## Ba3CrS5 (space group P63/mcm)
DFT-r2SCAN results
calculated band gap: 0.00 eV

## TcNiBi2O6 (space group R3)
DFT-HSE06 results
calculated band gap: 2.42 eV

## ScYF6 (space group Pmc21)
DFT-r2SCAN results
calculated band gap: 6.36 eV

## InIr3B2 (space group P-62m)
DFT-HSE06 results
calculated band gap: 0.00 eV

## Hg3Ge4 (space group P-3m1)
r2SCAN+rVV10 results
calculated band gap: 0.00 eV

## arsenolite (As4O6) (space group Fd-3m)
HSE06+D3 results
calculated band gap: 5.42 eV
lab value: band gap 4.0 eV (senarmontite type)

## ordered K0.5Li0.5O (space group Cmme)
DFT-HSE06 results
calculated band gap: 5.33 eV

## Al2Fe3 (space group I41/amd)
DFT-r2SCAN results
calculated band gap: 0.00 eV

## CdLiNaSiSe4 (space group Pc)
DFT-HSE06 results
calculated band gap: 3.24 eV

## Ba2SrWO6 (space group Fm-3m)
DFT-HSE06 results
calculated band gap: 4.24 eV

## In2O (space group Cmcm)
DFT-r2SCAN results
calculated band gap: 0.00 eV

## B6As (space group Cmcm)
DFT-HSE06 results
calculated band gap: 3.76 eV
lab value: B6As (R-3m): band gap 3.47 eV

## ZnPd2IrMn2 (space group P4/mmm)
DFT-r2SCAN results
calculated band gap: 0.00 eV

## Al2ZnB2ON4 (space group P21)
DFT-r2SCAN results
calculated band gap: 2.79 eV

## alpha-hexacelsian (Al2BaSi2O8)
r2SCAN+rVV10 results
calculated band gap: 5.45 eV

## LaAu3C3 (space group P3m1)
DFT-r2SCAN results
calculated band gap: 0.00 eV

## Ag5Ni3Cs (space group P6/mmm)
DFT-r2SCAN results
calculated band gap: 0.00 eV

## HfSc2Y2La2RaO12 (space group P1)
DFT-r2SCAN results
calculated band gap: 4.49 eV

## SrTiSi4N7 (space group P63mc)
DFT-r2SCAN results
calculated band gap: 0.42 eV

## Zn2CdTeSe2 (space group Cc)
DFT-HSE06 results
calculated band gap: 1.89 eV

## In2Mg2SrN4 (space group P-3m1)
DFT-r2SCAN results
calculated band gap: 0.66 eV

## CrGa3Te6 (space group P-31m)
HSE06+D3 results
calculated band gap: 0.53 eV

## V3CeO9 (space group P21/m)
DFT-HSE06 results
calculated band gap: 1.75 eV

## VTe (space group P63/mmc)
DFT-HSE06 results
calculated band gap: 1.38 eV